1. nickel monoaluminide (NiAl) (Pm-3m), randomly distributed H interstitials, c = 2.8/100 per lattice site: GGA-PBEsol root mean square deviation (RMSD) of atomic positions from the lattice sites 0.04 angstrom, largest principal strain against the perfect crystal at equal volume (in any cell, uncertain by up to 2 points) 0.3 %, average number of nickel atoms coordinating an interstitial 2
2. gas-phase dissociative ionization e⁻ + c-C4H6F2 → C4H5F2⁺ (SMILES FC1(F)[CH]CC1) (rearranged) + H + 2 e⁻, parent molecule: 1,1-difluorocyclobutane: PBE0-D3(BJ)//ωB97X-D3(BJ) minimum energy thermochemically required for the reaction at 0 K 11.24 eV
3. hydroxylated wurtzite ZnO(0001), with 5.6 bridging OH per nm², surface O atom (bonded to 2 Zn, and to Zn of the adsorbate; 0.2 Å above the adsorbate-free surface's top heavy atom) beside the adsorbed product of the step O-ZnEt* + H2O → O-Zn(OH)* + C2H6 (earlier: ZnEt2 binds at O-H and loses Et as C2H6), coverage 0.92 per nm²: r2SCAN on r2SCAN+rVV10 geometries (remark: the slab has an unscreened polarization field; the product may have lower forms) net Bader charge of the oxygen atom in the ground state -1.21 e, Bader charge on O in the core-hole state, including the charge of the hole -0.77 e
4. NH* → H* + N* on F-precovered Rh(111) (13.9 F/nm²), slab area 1.01 × 10⁻¹⁴ cm² per cell: r2SCAN+rVV10//rev-vdW-DF2 (remark: the same calculation in rev-vdW-DF2 missed its lab check on clean surfaces' barriers; an adsorbed atom has sunk below the surface; the slab's lower magnetic state isn't used) E_TS − E(separately adsorbed products) 0.74 eV
5. HCl adsorbed on Al-terminated Al3Ti(110): rev-vdW-DF2 (remark: this method missed its lab check on binding energies) G_ads (harmonic), 10 Pa, 200 °C 0.67 eV, G_ads (harmonic), 10 Pa, 300 °C 0.86 eV, G_ads (harmonic), 10 Pa, 400 °C 1.04 eV
6. gaseous TiCl4, partial pressure 10 Pa in 100 Pa of N2: ωB97M-V//PBE0-D3(BJ) (remark: not checked against measurements) base-10 logarithm of the equilibrium fraction of formula units that are monomeric at 100 °C 0.0, base-10 logarithm of the equilibrium fraction of formula units that are monomeric at 200 °C 0.0, base-10 logarithm of the equilibrium fraction of formula units that are monomeric at 300 °C 0.0, base-10 logarithm of the equilibrium fraction of formula units that are monomeric at 400 °C 0.0
7. 3C-SiC (F-43m), Sc on Si's site: r²SCAN d_NN(Sc–C) at q = 0 2.11 angstrom, Δr(Sc) from the lattice site, q = 0 0.10 angstrom
8. aqueous-phase ligand exchange equilibrium [Au(NH3)2(H2O)2]³⁺ + NH3 ⇄ [Au(NH3)3(H2O)]³⁺ + H2O: r2SCAN-D4/SMD//B3LYP-D4 with no outer waters (remark: the same calculation in ωB97M-V/SMD missed its lab check; the method's mean absolute error on like measurements is 8.8 log units) log10 K_assoc at T = 25 °C 17.2
9. additional F atom in a-MoN, in one cell, at the highest saddle of the easiest endless path, with nearby atoms Mo 2.06, Mo 2.07, Mo 2.14, N 2.21, N 2.23, N 2.33, Mo 2.51 Å away, without zero-point energy: r²SCAN (remark: not checked against measurements; a most stable site has a host atom moved to another place, and a lower one may have been missed; for H in metallic glasses such barriers are mostly above the measured ones; a learned potential made the glass) E_a,diff 3.06 eV
10. GaN(0001), with three Cl for every four top Ga atoms, etch step *GaCl2 + *N + HF(g) + HF(g) → *GaCl2-F + *N-H + HF(g) (HF splitting its H-F bond over GaCl2 and N, with a second HF as the proton's relay), periodic surface cell, 1.05 nm² in area: r2SCAN+rVV10 (remark: other bonds change too; the polar slab has an unscreened field; the saddle covers only a later part of the step) change in zero-point energy from the adsorbed state to the transition state -0.04 eV, ZPE correction to E_TS (referenced to separated reactants) 0.04 eV
11. the aqueous conversion of [WO2Cl(OH)3]²⁻ (distorted octahedral, singlet) to [WO3Cl(OH)]²⁻ (trigonal bipyramidal, singlet), balanced by liquid water: r2SCAN-D4/SMD//B3LYP-D4 with no outer waters (remark: not checked against measurements) standard Gibbs energy difference (products − reactants) at 25 °C 12.1 kJ mol⁻¹
12. clean 2×1-reconstructed Si(001) surface, band of the antisymmetric Si-Cl stretch of Cl bonded to Si (one mode per cell) at the reacting site after the step SiH2Cl2(g) → SiHCl2* + H* (at the two atoms of one dimer (bare Si and bare Ge)), computational cell 2.4 nm² in area: GGA-PBEsol (remark: the product may have lower forms) average length of the bonds undergoing the stretching vibration 2.055 angstrom
13. Ca/Hf co-substituted wurtzite AlN with cation-site fractions of 16.7% Ca and 16.7% Hf, fully relaxed Al32Ca8Hf8N48 supercell, one special quasi-random structure: r2SCAN+rVV10 effective coordination of Al atoms 3.9, mean interatomic distance from Al to its bonded neighbors 1.910 angstrom, effective coordination of Ca atoms 4.0, mean interatomic distance from Ca to its bonded neighbors 2.279 angstrom, effective coordination of Hf atoms 4.0, mean interatomic distance from Hf to its bonded neighbors 2.047 angstrom
14. tetragonal (P42/nmc) ZrO2 with Al on 6.25% of the cation sites and compensating vacancies on 1.56% of the O sites, clamped to the polar phase's (001) plane at 0% biaxial strain, in its own lowest orientation, one quasi-random Zr30Al2O63 cell: r2SCAN+rVV10 (remark: not checked against measurements) theoretical electronic band gap (counting any defect levels) 4.24 eV
15. the aqueous equilibrium [NbOCl(OH)3(H2O)]⁻ + Cl⁻ + H⁺ ⇌ [NbOCl2(OH)2(H2O)]⁻ + H2O: PBE0-D3(BJ)/SMD//B3LYP-D4 with 12 explicit outer waters (remark: not checked against measurements, and ωB97M-V/SMD's mean absolute error on binding constants is 1.8 log units) log K at 25 °C -3.0
16. amorphous Ta2O5 film surface with an areal OH density of 4.7/nm², reaction O-[C3H9Si]* + HfCl4 → O-HfCl3* + [C3H9Si]Cl at a full inhibitor layer of (dimethylamino)trimethylsilane (bound by SiMe3(NMe2) + H* → SiC3H9* + C2H7N; 3.9 per nm²), 1.27 nm² slab cell, gas phase at 10 Pa: transition-state theory on ωB97M-V//r2SCAN+rVV10 (remark: not checked against measurements; a higher saddle may lie on the way; one patch of a glass that a learned potential made; the slab has a lower form; with estimated vibrations) log10 of the site-normalized net reaction rate in s⁻¹ at 150 °C, with competing channels neglected -24.8, log10 of the site-normalized net reaction rate in s⁻¹ at 250 °C, with competing channels neglected -20.1, log10 of the site-normalized net reaction rate in s⁻¹ at 350 °C, with competing channels neglected -17.0
17. am-Al2O3 with a surface OH concentration of 7.2 per nm², Ti atom (bonded to 4 I, and to 2 O of the surface) of intact adsorbed TiI4, surface coverage 0.90 nm⁻²: r2SCAN ΔSCF on r2SCAN+rVV10 geometries (remark: not checked against measurements; one small patch, and a learned potential made the glass; the surface is metastable, as it has a lower form; partly dissociated, with a bond stretched by over 18%; a bond of the surface opens; less sure for a transition metal in a compound) core-level Ti 2p3/2 binding-energy shift (relative to Ti bonded to 4 I in gaseous titanium tetraiodide) -1.10 eV, initial-state part of the Ti 2p3/2 shift (relative to Ti bonded to 4 I in gaseous titanium tetraiodide) -0.23 eV, final-state (screening) part of the Ti 2p3/2 shift (relative to Ti bonded to 4 I in gaseous titanium tetraiodide) -0.87 eV
18. polar orthorhombic (Pca21) HfO2, (111) film, biaxial strain ε = -1%, uniform switching, tetragonal pathway: r2SCAN+rVV10 (remark: this method missed its lab check; real films switch at far lower fields) intrinsic coercive field for forward switching, from the steepest slope of the energy path 18.7 MV/cm, E_c (intrinsic, max. path slope, backward) 18.9 MV/cm
19. gaseous AlEtCl, name: chloro(ethyl)aluminium: binary-encounter-Bethe (BEB) theory on Hartree-Fock orbitals with an ωB97M-V threshold (remark: not checked against measurements) total ionization cross section at an incident electron energy of 50 eV 11.7 Å², total ionization cross section at an incident electron energy of 70 eV 12.0 Å², total ionization cross section at an incident electron energy of 100 eV 11.4 Å², total ionization cross section at an incident electron energy of 200 eV 8.68 Å², total ionization cross section at an incident electron energy of 500 eV 4.93 Å², total ionization cross section at an incident electron energy of 1000 eV 2.95 Å²
20. Al2O3/In0.5Ga0.5As(001) with the substrate ending in a cation plane, O atom (bonded to 4 Al at 1.88 to 1.97 Å; 2.6 Å into the amorphous Al2O3 from the interface) in a stack: PBEsol ΔSCF on HSE06 geometries (remark: atoms' shifts narrowly missed their lab check; one small model of the interface; the alloy is an ordered stand-in) O 1s binding energy shift relative to the average inside the amorphous Al2O3 -0.28 eV, initial-state (IS) term of the O 1s core-level shift (CLS) with the mean line inside the amorphous Al2O3 taken as zero 0.12 eV, final-state screening component of the O 1s XPS shift from the mean line in the bulk-like region of the amorphous Al2O3 -0.40 eV
21. aqueous conversion of [Ag(C3H2O4)(H2O)2]⁻ (roughly seesaw, singlet, ligand bound by 2 carboxyl O) to [Ag(C3H2O4)(H2O)]⁻ (trigonal planar, singlet, ligand bound by 2 carboxyl O), balanced by liquid water; ligand, in any protonation state: malonate: PBE0-D3(BJ)/SMD//B3LYP-D4 with no outer waters (remark: not checked against measurements) standard Gibbs energy difference (products − reactants) at 25 °C -4.7 kJ mol⁻¹
22. the gas-phase reaction SbEt3 + NH3 → SbEt2(NH2) + C2H6: transition-state theory on PBE0-D3(BJ) (remark: not checked against measurements; the barrier from the reactants' complex may be much higher) log10 of the pseudo-first-order rate constant in s⁻¹ at 100 Pa of co-reactant and 200 °C -18.2, log10 of the pseudo-first-order rate constant in s⁻¹ at 100 Pa of co-reactant and 300 °C -14.5, log10 of the pseudo-first-order rate constant in s⁻¹ at 100 Pa of co-reactant and 400 °C -11.9
23. vacancy-compensated Pb-doped ZrO2 (monoclinic, P21/c) with 3.12% Pb on cation sites and 1.56% vacancies on O sites, fully relaxed Zr31PbO63 supercell, one special quasi-random structure: GGA-PBEsol (remark: not checked against measurements) relative energy with respect to the ferroelectric Pca2_1 phase -38.0 meV per formula unit
24. SiH on F/Ru(0001) at an F precoverage of 11.8 atoms/nm², slab area 1.02 × 10⁻¹⁴ cm² per cell: r2SCAN+rVV10//rev-vdW-DF2 (remark: the same calculation in rev-vdW-DF2 missed its lab check on clean surfaces; an adsorbed state may be short-lived) energy of formation from SiH4(g) and H2(g) -0.40 eV, change in adsorption energy relative to the clean surface (positive = weaker binding) 1.37 eV
25. dissociative electron ionisation of an isolated BH2 molecule giving neutral BH, H⁺ and 2 outgoing electrons: B2GP-PLYP-D3(BJ)//ωB97X-D3(BJ) (remark: not checked against measurements) minimum energy thermochemically required for the reaction at 0 K 17.18 eV
26. ferroelectric orthorhombic zirconium dioxide, point defect Hf_{Zr}: DD-RSH-CAM d_NN(Hf–O) at q = +2 2.00 angstrom, Δr(Hf) from the lattice site, q = +2 0.30 angstrom, d_NN(Hf–O) at q = 0 2.04 angstrom, Δr(Hf) from the lattice site, q = 0 0.01 angstrom
27. a-InGaZnO4 (low density, 5.24 g/cc), O atom (bonded to 2 In and 1 Ga; 3.10 Å from the defect) at an O vacancy (charge +2; the missing O was bonded to 1 In, 1 Ga and 1 Zn; nearest metals In at 2.2 Å, Zn at 2.2 Å, Ga at 2.8 Å, Zn at 3.1 Å and In at 3.5 Å): r²SCAN (remark: not checked against measurements; a learned potential made the glass; includes a lasting rearrangement of the glass; without the cell's charged background, about 0.2 eV higher per unit of positive charge; with the core hole its sign may differ) O 1s binding energy shift in the initial-state approximation, relative to the O mean in the pristine film 0.07 eV, O 1s binding energy shift in the initial-state approximation, relative to the same atom without the defect 0.20 eV
28. gas-phase dissociative ionization e⁻ + SiCl2(NHtBu) → SiCl(NHtBu)⁺ + Cl + 2 e⁻: r2SCAN-D4//ωB97X-D3(BJ) (remark: not checked against measurements) minimum energy thermochemically required for the reaction at 0 K 11.12 eV
29. the reaction Co(iPr-amd)2* + O* → Co(iPr-amd)* + CH3CH(CH3)NC(CH3)(O)NCH(CH3)CH3* on Co(0001), iPr-amd: N,N'-diisopropylacetamidinate: harmonic transition-state theory on rev-vdW-DF2 (remark: this method missed its lab check on barriers; the barrier may be far too high, as the path may not begin at the reactant's lowest pose; only an estimate, as no saddle converged) common logarithm of the rate constant of the forward reaction in s⁻¹ per site, at 200 °C and unit coverages -19.3, common logarithm of the rate constant of the forward reaction in s⁻¹ per site, at 300 °C and unit coverages -14.0, common logarithm of the rate constant of the forward reaction in s⁻¹ per site, at 400 °C and unit coverages -10.4, base-10 logarithm of the per-site reverse rate constant in s⁻¹ at 300 °C and unit coverages -5.7
30. ZB indium(III) phosphide, point defect S_{P}, BTE-RTA, T = 300 K, q = +1, n_def = 1e20 cm⁻³, carrier-phonon scattering not included: PBEsol (partly with r2SCAN force constants) + T-matrix and Boltzmann transport (remark: the same calculation in r2SCAN missed its lab check on dopants that give free carriers; the defect's scattering is probably a little low) frequency below which phonons contribute 50% of κ_L 1.3 THz, MFP below which phonons contribute 50% of the lattice thermal conductivity 490 nm
31. gaseous Mo(C4H6), name: (butadiene)molybdenum: r2SCAN-D4//ωB97X-D3(BJ) (remark: not checked against measurements; a ground state's spin is unsure) ionisation energy (vertical) 5.96 eV, IE_ad 5.71 eV, VEA 0.65 eV, adiabatic electron affinity EA_ad 0.75 eV, vertical detachment energy of the anion 0.79 eV
32. the gas-phase dissociative ionization e⁻ + ZnCl2 → ZnCl⁺ + Cl + 2 e⁻: r2SCAN-D4//ωB97X-D3(BJ) (remark: not checked against measurements) minimum energy thermochemically required for the reaction at 0 K 13.49 eV